Computed values

crystal  symmetry  system  theory  electronic density of states near the Fermi level (within about 0.4 eV) [states/eV per atom]
Sc3CoAl3Sn2  P31m  In substituting for Al, 1 in 9  r2SCAN+SOC  0.422
ZrHf2Sc2  R-3m  neutral antisite zirconium on the scandium sublattice, 35-atom simulation cell  vdW-DF2  1.530